Computed values

Cu3Sr2O4Br2 in I4/mmm (under uniaxial strain of -1% in the [001] direction) was studied in vdW-DF, where its density of states within about 0.4 eV of the Fermi energy equals 0.310 states/eV per atom and its highest spin magnetic moment among all atomic sites equals 0.000 Bohr magnetons.